Task: estimate the RPBE result for the Cu-Au-Ga-Al compound CuAuGa2Al2 in #99 (compare: mixture).
Answer: GGA-RPBE energy gap 0.00 eV